DFT results

* bare W(110) slab, Ga atom (in C4H10Ga; bonded to 2 C, and to 4 W of the surface) of reacted GaEt3 (split into C4H10Ga (on W) and C2H5 (on W)), adsorption density 0.88 nm⁻²: RPBE ΔSCF on r2SCAN+rVV10 geometries (remark: not checked against measurements; other products may be lower) core-level Ga 2p3/2 binding-energy shift (relative to Ga bonded to 3 C in gaseous GaEt3, after adding the adsorbate-free surface's work function) -1.84 eV
* amorphous SiO2 with 4.1 OH per nm², carrying the product of O-H* + Mo(PhEt)2 → O-Mo(PhEt)(PhEt·H)*, H2 adsorbed, 1.45 nm² supercell: HSE06-D3(BJ)//r2SCAN+rVV10 (remark: not checked against measurements; one patch of a glass that a learned potential made; the precursor's own reaction is doubtful; the slab has a lower form) energy of molecular adsorption, with negative values meaning bound -0.10 eV
* amorphous Al2O3 with a surface OH density of 7.2 nm⁻², N atom (bonded to 2 C and Si, and to Al of the surface) of intact adsorbed SiMe2(NMe2)2, adsorption density 0.90 nm⁻²: r2SCAN ΔSCF on r2SCAN+rVV10 geometries (remark: not checked against measurements; one small patch, and a learned potential made the glass; the surface is metastable, as it has a lower form) N 1s XPS chemical shift vs. N bonded to 2 C and one Si in gas-phase BDMADMS 1.40 eV, initial-state contribution to the N 1s core-level shift relative to N bonded to 2 C and Si in gas-phase SiMe2(NMe2)2 2.46 eV, N 1s final-state shift referenced to N bonded to 2 C and Si in the free Me2Si(NMe2)2 molecule -1.06 eV
* NH3 attack on a SiF3-OSiH3 cluster representing SiO2 with Si–O bond rupture in aqueous medium, microsolvated by 3 extra waters, 1 mol/L etchant, associative route: PBE0-D3(BJ)/SMD//B3LYP-D4 (remark: this method missed its lab check) activation free energy at 25 °C (largest rise from the reactants or any earlier minimum, on or off the pathway) 81.6 kJ/mol, log10 of the Eyring rate constant per bond (s⁻¹) at 25 °C and 1 M etchant -1.5
* adsorbed CH3 on Al-terminated Al3Ti(110): RPBE//rev-vdW-DF2 (remark: the same calculation in rev-vdW-DF2 missed its lab check) adsorption energy (negative values indicate binding) -1.61 eV, formation energy ΔE_f with respect to gaseous CH4 and H2 0.76 eV
* a layer of atomic O on the Al-terminated γ-TiAl(110) surface, indices of the four-atom cell, 4.4 O atoms/nm²: RPBE on rescaled rev-vdW-DF2 geometries (remark: the same calculation in rev-vdW-DF2 missed its lab check on pure metals) mean adsorption energy per O atom (O taken from gaseous H2O minus H2, negative if exothermic) -1.45 eV
* amorphous 1:4:1 indium-gallium-zinc oxide, O atom (neighbours Ga at 1.82 Å (which has 4 O), Ga at 1.88 Å (4 O), Zn at 1.99 Å (4 O); H at 2.27 Å; 2.27 Å from the defect) at interstitial H (charge -1; as H on metal; nearest metals Ga at 1.6 Å, Ga at 1.7 Å, Ga at 2.9 Å, Ga at 3.1 Å and Ga at 3.2 Å): DFT (r2SCAN) (remark: not checked against measurements; a learned potential made the glass; usually not the lowest form at this charge; without the cell's charged background, about 0.2 eV higher per unit of positive charge; with the core hole its sign may differ) O 1s BE shift (initial state only) vs. mean O BE of the defect-free film -0.61 eV, initial-state ΔBE(O 1s) vs. the same atom without the defect -1.12 eV
* beryllium substituting for gallium at the 180-degree domain wall on (10-10) in wurtzite GaN, IDB*-type inversion domain wall (zigzag), defect in the -1 charge state, areal defect density 1/99 Å⁻², flat-wall migration: HSE06 on r2SCAN+rVV10 geometries (remark: not checked against measurements) ΔE‡ for motion of the undefected domain wall, same area of wall 3.425 eV
* gaseous SiCl2(AsH3), name: (arsine)dichlorosilicon: binary-encounter-Bethe (BEB) theory on Hartree-Fock orbitals with an ωB97M-V threshold (remark: not checked against measurements) total cross section for ionization by electron impact at 10 eV 0.358 Å², total cross section for ionization by electron impact at 12 eV 0.965 Å², total cross section for ionization by electron impact at 15 eV 2.81 Å², total cross section for ionization by electron impact at 20 eV 6.54 Å², total cross section for ionization by electron impact at 30 eV 11.2 Å², total cross section for ionization by electron impact at 50 eV 14.4 Å²
* reaction Mo(N(CH3)2)4* → Mo(N(CH3)2)3* + N(CH3)2* on Si-terminated tetragonal MoSi2(112) precovered with 6.1 Cl per nm², surface cell area 1.65 nm²: r2SCAN+rVV10//rev-vdW-DF2 (remark: the same calculation in rev-vdW-DF2 missed its lab check on clean surfaces' barriers; the surface itself rearranges; the layer rearranges into a higher form than its reference, and a lower one may exist; the search may have missed a lower arrangement of the layer; may include a further rebuilding of the surface; any barrier to entering the layer is left out) transition-state energy relative to the gas-phase reactant -0.25 eV
* Al-doped wurtzite Ga0.75Sc0.25N with Al on 50% of cation sites, zero pressure, one Al24Sc12Ga12N48 SQS: DFT (r2SCAN) (remark: not checked against measurements) c-axis longitudinal acoustic velocity with piezoelectric stiffening 8.52 km/s
* oxygen vacancy in amorphous In–Ga–Zn–O (In:Ga:Zn = 4:1:1), Fermi level at the conduction band edge, relative to ½O2: DFT (r2SCAN) (remark: a learned potential made the glass; not checked against measurements) sample-to-sample standard deviation of the sum of the lowest formation energy and the long-range migration barrier, charge state +2 0.29 eV